First-principles data

PET-OMat-S (machine-learned potential) gives YNb₂B₆ in P6/mmm, #191 a bulk modulus of 228 GPa. GGA-PBEsol predicts that Ba6Sr2Pd in Fm-3m has a bulk modulus of 11 GPa. PET-OMat-S (machine-learned potential) gives Sr4Ag in Fdd2 a bulk modulus of 14 GPa. PET-MAD-S 1.6 (machine-learned potential) gives Ca2Y2Au3 in R-3m a bulk modulus of 53 GPa. PET-MAD-S 1.6 (machine-learned potential) gives ScTi₂N₃ in Immm, #71 a bulk modulus of 247 GPa. PET-MAD-S 1.6 (machine-learned potential) predicts that CaPb2 in Pnma has a bulk modulus of 35 GPa. PET-OMAD-S (machine-learned potential) gives Sc₆SiS₅ in C2/m, #12 a bulk modulus of 99 GPa. MACE-MPA-0 (machine-learned potential) predicts that Zr₂Sn in Pnma, #62 has a bulk modulus of 99 GPa. GGA-PBEsol gives NaLiH6Si4O12 in Cc a bulk modulus of 41 GPa. SevenNet-0 (machine-learned potential) gives Y₅IrRhO₁₂ in C2, #5 a bulk modulus of 141 GPa. PET-OMat-S (machine-learned potential) gives Hf₂MoPd in P4/mmm, #123 a bulk modulus of 150 GPa. PET-OMat-S (machine-learned potential) predicts that Ti₆Ni₂N in C2/m, #12 has a bulk modulus of 141 GPa. PET-MAD-S 1.6 (machine-learned potential) predicts that Ti₆AuAs₂ in P6̄2m, #189 has a bulk modulus of 142 GPa. EAM (force field) gives CoAg3Al3 in R3m a bulk modulus of 110 GPa. r²SCAN gives Fe₄Si₇Ge in Imm2, #44 a bulk modulus of 145 GPa. GGA-PBEsol gives Sc₄Co₂Au in R3̄m, #166 a bulk modulus of 103 GPa.